[r2SCAN-D4//ωB97X-D3(BJ)] entrance complex for the Zn(CH3CH)(C2H5) + HCl abstraction channel of the gas-phase Cl + Zn(C2H5)2 reaction, spin multiplicity 2 (remark: not checked against measurements): 298 K enthalpy referenced to the isolated reactants = -232.3 kJ mol⁻¹
[LDA on PBEsol geometries] W in Im-3m, cubic, randomly distributed substitutional Cu on W sites, concentration of 6.0 per 100 host sites: DOS at EF = 0.49 states/(eV atom)
[BEEF-vdW on rev-vdW-DF2 geometries] hydroxylated m-HfO2(-111) with 2.3 μ1-OH and 2.3 bridging OH per nm², ordered monolayer of the silanetriol C4H12O3Si (O-H* + R-Si(OH)3 → O-Si(OH)2R* + H2O, R = butyl), 4.58 molecules/nm², 2 per cell (remark: this kind of calculation missed its lab check; such changes were mostly too negative; the silanes aren't cross-linked): coating-induced work function change Δφ from the vacuum level shift under flat-band conditions = -0.96 eV
[r2SCAN meta-GGA] diffusion of the interstitial N along the coincidence interface of tetragonal WSi2(110) with Ti-terminated TiN(111), 4:9 surface unit cells, twist angle 0.2°, in-plane strain in TiN of 1.2% and 0.4% (remark: this method missed its lab check; an idealized interface): Em along [-111] = 2.09 eV, in-plane hopping barrier perpendicular to [-111] = 2.09 eV, minimum migration barrier over directions, relative to the bulk value = 1.20 eV, migration barrier in the easiest direction minus the bulk's, plus the segregation energy = -2.68 eV
[ωB97M-V/SMD//B3LYP-D4 with no outer waters] aqueous [V(H2PO4)(H2O)5]²⁺, octahedral, triplet, ligand bound by 1 phosphoryl O, protonated at phosphoryl O ×2; ligand, in any protonation state: phosphate: net atomic charge of vanadium from intrinsic atomic orbitals = 1.55 e, partial charge of the coordinated H2PO4 group in the intrinsic atomic orbital basis = -0.53 e, mean IAO partial charge on the H₂O ligands = 0.20 e, IAO charge on the most positive H = 0.454 e, net spin population (α − β) on V = 1.97
[r2SCAN meta-GGA] amorphous InGaZnO_x (In/Ga/Zn molar ratio 5/1/6), In atom (bonded to 5 O; 3.86 Å from the defect) at an O vacancy (charge +2; the missing O was bonded to 3 In and 1 Ga; nearest metals In at 2.4 Å, In at 2.5 Å, Ga at 2.6 Å, In at 2.8 Å and Zn at 3.4 Å) (remark: not checked against measurements; a learned potential made the glass; without the cell's charged background, about 0.2 eV higher per unit of positive charge; with the core hole its sign may differ): initial-state In 1s core-level shift (CLS) from the mean In binding energy in the defect-free film = 0.31 eV, initial-state ΔBE(In 1s) vs. the same atom without the defect = 0.20 eV
[rev-vdW-DF2] the reaction SiH3N(CH3)2* → N(CH3)2* + SiH3* on Si-terminated NbSi2(10-12) precovered with 16.9 Nb per nm², 1.53 nm² cell (remark: this method missed its lab check on clean surfaces' barriers; the surface itself rearranges; the layer rearranges into a lower form than its reference; an adsorbed state may be short-lived; it may split as it lands; counts from the reactant's rearranged layer; the layer is metastable; only an estimate, as no saddle converged): barrier height from the adsorbed reactant to the transition state = 0.11 eV
[RPBE] H monomer on Au(111) (remark: the same calculation in r2SCAN+rVV10 missed its lab check on barriers): adatom migration barrier for hopping in the most favorable direction = 0.036 eV
[optB88-vdW//rev-vdW-DF2] H atom transfer from adsorbed CH3N(CH2)CH3 to the Al-terminated NiAl(100) surface, leaving CH3N(CH2)CH2* (remark: not checked against measurements): reaction energy relative to isolated adsorbed species, without coadsorbate interactions = -0.71 eV
[optB88-vdW//rev-vdW-DF2] decomposition of adsorbed Ru(PF3)5 to adsorbed Ru(PF3)4 and adsorbed PF3 on Ru(0001) with 7.5 preadsorbed H atoms per nm², A = 1.59 nm² (remark: the same calculation in rev-vdW-DF2 missed its lab check on clean surfaces' barriers; the barrier may be too high, as the path starts above the reactants' lowest state; no saddle was found on the path; the clean surface's value is doubtful): change in energy of the proposed path's highest point on going from the clean to the covered surface, both measured from the gas = 0.61 eV
[DD-PBE0] interstitial H in non-crystalline In-Nb oxide of metal ratio In:Nb = 5:1 (remark: a learned potential made the glass; not checked against measurements; only 4 of 12 sites gave a value; in r2SCAN it would probably ionise first at some sites): σ(Em,min) over sites, metal-bound H → OH, q = -1 = 0.33 eV
[rev-vdW-DF2] α-cristobalite SiO2(101) surface with 4.9 single silanol groups per nm², band of the rock of CH3 bonded to N (mixed with the antisymmetric N-C stretch of CH3 bonded to N; the 2nd highest in wavenumber of 3 such; 8 modes per cell) at the reacting site after the step Zn-O-H* + Hf(NMe2)4 → Zn-O-Hf(NMe2)3* + HNMe2 (earlier: ZnMe2 binds at O-H and loses Me as CH4, then H2O replaces the grafted group's Me with OH, releasing CH4), simulation cell of 1.6 nm² (remark: such values missed their lab check in r2SCAN+rVV10; the product may have lower forms): intensity-weighted mean harmonic frequency = 1089 cm^-1
[r2SCAN+rVV10//rev-vdW-DF2] dissociation of adsorbed SiI2CH3 to adsorbed CH3 and SiI2 on Sc/Si-terminated ScSi(010) (c < a < b setting) (remark: the same calculation in rev-vdW-DF2 missed its lab check; only an estimate, as no saddle converged; a reactant or product has no intact minimum; further bonds break past the saddle): barrier height from the adsorbed reactant to the transition state = 0.45 eV
[r2SCAN meta-GGA] diamond-cubic Ge in Fd-3m, Nb on Ge's site, charge +1, Nb relaxed off the site, like an interstitial beside a vacancy (remark: rough, as its electronic state depends on the k-points): Nb self-force constant along the softest principal axis = 11.0 eV/Å², intermediate principal value of the onsite force-constant tensor Φii of the niobium atom = 13.5 eV/Å², Nb self-force constant along the stiffest principal axis = 15.3 eV/Å²
[HSE06 hybrid DFT] MgO (magnesium oxide), Va_O-B_Mg, charge +2, spin 1/2, about Cs symmetry, nucleus: Mg with 5 O at 2.03 to 2.10 Å, with the most spin (remark: the isotropic part lacks core polarization): isotropic hyperfine constant a(²⁵Mg) = -18.3 MHz, anisotropic ²⁵Mg hyperfine coupling constant b (A∥ = a + 2b) = -1.90 MHz
[r2SCAN with HSE06 band edges] MgAl2O4 spinel, point defect Bi_Mg, at the chemical-potential limit giving the lowest formation energy, Δμ(Bi) = 0 eV, Δμ(Mg) = -3.96 eV (elemental references) (remark: not checked against measurements): energy of formation for net charge +2 with the electron chemical potential at the VBM = -2.56 eV, energy of formation for net charge +1 with the electron chemical potential at the VBM = -0.91 eV, energy of formation for net charge 0 with the electron chemical potential at the VBM = 4.98 eV, energy of formation for net charge -1 with the electron chemical potential at the VBM = 11.62 eV, formation energy ΔEf with the Fermi level at the center of the bandgap = 2.68 eV
[r2SCAN meta-GGA] Cu substituting for Si at the tetragonal MoSi2(110)/Ti-terminated TiN(111) coincidence interface, interfacial solute density of one atom per 0.71 nm², 4:9 surface cells in coincidence at 0.1°, TiN side strained by 0.9% and 0.6% (remark: not checked against measurements; an idealized interface, with no sites tried inside the TiN; the conductor would break within itself first): bulk-to-free-surface segregation energy of a substitutional solute, bulk MoSi2 to MoSi2 fracture surface (negative ⇒ segregation favoured) = -0.93 eV
[PW6B95-D3(BJ)//ωB97X-D3(BJ)] gas-phase formation of Ru(CH3O)2F3 and HF from Ru(CH3O)F4 and CH3OH by protonolysis (remark: the same calculation in ωB97M-V missed its lab check on transition metals' reaction enthalpies; a ground state's spin is unsure): ΔrH(298 K) = -24.5 kJ mol⁻¹
[PBEsol on r2SCAN geometries] Sn on Ta's site in amorphous Ta4N, mean over sites (remark: not checked against measurements; a learned potential made the glass; other atoms move most in some hops; some hops don't start from their lowest state; some hops differ from the host atom's; only 2 sites gave a value; sites were chosen for an easy hop of the host's atom): Q − Q_self for the vacancy hop, with Ta as the self-diffusing atom (barrier difference less binding) = -0.25 eV
[B3LYP-D4/C-PCM] Si–O bond cleavage in the silicon oxynitride cluster model Si(NH2)3-OSiH3 by H3PO4 together with H3O⁺ in aqueous solution, associative reaction path, 1 M etchant as a preformed complex, 3 added explicit waters (remark: this method missed its lab check; probably overstates the barrier, as another protonated group would leave first): Gibbs free energy at 25 °C of the upper point relative to the lower point (points taken from the ωB97M-V barrier) = 65.3 kJ mol⁻¹
[ωB97M-V/SMD//B3LYP-D4] Ge-O bond breaking by H2O in the water-solvated Ge(SiH3)3-OH cluster model of SiGe, 3 additional explicit water molecules, pure water, direct pathway without an adduct (remark: this method missed its lab check): gas-phase electronic term ΔE‡_gas of the Gibbs energy of activation at 25 °C = 70.3 kJ mol⁻¹, implicit solvation contribution to the free energy barrier at 25 °C = -5.6 kJ mol⁻¹, zero-point component ΔE_ZPE of the Gibbs activation energy at 25 °C = -3.7 kJ mol⁻¹, ΔH_therm contribution to ΔG‡(25 °C) = -2.4 kJ mol⁻¹, −TΔS contribution to ΔG‡ at 25 °C = 48.8 kJ mol⁻¹
[HSE06 on r2SCAN+rVV10 geometries] tetragonal (P42/nmc) ZrO2 with Zn on 6.25% of the cation sites and Mo on 6.25% of the cation sites, stress-free, one quasi-random Zr28Zn2Mo2O64 cell (remark: not checked against measurements; the tetragonal cell is distorted, and is tetragonal only on average): theoretical energy gap (counting any defect levels) = 3.4 eV
[PBEsol + Kubo-Greenwood] Mo in Im-3m, cubic, randomly distributed substitutional Ga on Mo sites, 3.0 defects per 100 lattice sites, static lattice, directionally averaged: electrical resistivity in the T → 0 limit = 19.4 uOhm cm, residual resistivity per unit defect concentration = 6.5 μΩ cm per % of sites
[HSE06 ΔSCF on r2SCAN+rVV10 geometries] β-Si3N4(0001) slab terminated by 6.0 NH2 and 6.0 NH per square nanometer of surface, Si atom (in C6H18N3Si; bonded to 3 N, and to N of the surface) of the adsorbed product of the step N-H* + SiH(NMe2)3 → N-Si(NMe2)3* + H2, areal coverage of 0.67 per square nanometer (remark: not checked against measurements; the product may have lower forms): Si 2p3/2 XPS binding-energy shift relative to Si bonded to H and 3 N in SiH(NMe2)3 vapour = -0.94 eV